Simulation summary

## W2B2C (Imm2)
N12 results
remark: doubtful: the cell and its end members may not have kept one structure
W2B3–W2C3 mixing energy (Imm2 endmembers as reference): 187.5 meV/atom